Simulation summary

[r²SCAN+rVV10] C10H7NS (P-1): effective mass of electrons = 4.40 m0
[r²SCAN+rVV10] KCuPuSe3 (Cmcm): effective mass of electrons = 9.50 m0
[DFT (r2SCAN)] double perovskite Ba2LuNbO6: effective mass of electrons = 0.78 m0
[r²SCAN+rVV10] C14H10F3NO (P-1): effective mass of electrons = 6.00 m0
[DFT (r2SCAN)] Zr3Ni4Sb2As2 (I-42m): effective mass of electrons = 0.55 m0
[DFT (r2SCAN)] Cs2AgNbO4 (I-4): effective mass of electrons = 0.65 m0
[r²SCAN+rVV10] CsLiNpS3 (Cmcm): effective mass of electrons = 5.70 m0
[r²SCAN+rVV10] SrY2Se4 (Cmcm): effective mass of electrons = 0.52 m0